Calculated properties

formula, symmetry, method, theoretical EP at the smallest direct gap [eV]
InGa₃TeSe₃, R3m, r2SCAN+rVV10, 2.49